Simulation summary

Crystal & Space group & Functional & Formation enthalpy [eV atom⁻¹] \\
\hline
rhombohedral barium bismuth niobium oxide (Ba$_2$BiNbO$_6$) & R3 & GGA-PBE & -2.5 \\
tetragonal ytterbium iridium germanide (YbIrGe) & P4/nmm & r²SCAN & -0.8 \\
orthorhombic CoPO$_4$ (cobalt(III) phosphate) & Cmcm & r2SCAN+U & -1.9 \\
monoclinic HgAuSCl & P2$_1$/m & r2SCAN+D3 & -0.4 \\
NiAs-type TiTe & P63/mmc & r²SCAN & -0.7 \\
K2PdTeO5 & Cmcm & r²SCAN & -1.3 \\
rhombohedral Ti$_2$Be$_2$CN$_2$ & R-3m & r2SCAN+rVV10 & -1.3 \\
orthorhombic Pr-Mg-Pt compound PrMg$_5$Pt$_2$ & Immm & GGA-PBEsol & -0.6 \\
tetragonal Lu-Y-Pd-Bi compound LuY$_2$Pd$_3$Bi$_3$ & I-4m2 & r2SCAN+rVV10 & -1.0 \\
monoclinic FeGaO$_3$ (gallium iron oxide) & Pc & r²SCAN & -1.8 \\
orthorhombic SrFeON & I2$_1$2$_1$2$_1$ & r²SCAN & -1.4 \\
tetragonal Ti-Co-Be compound TiCoBe$_2$ & I4/mmm & r²SCAN & -0.2 \\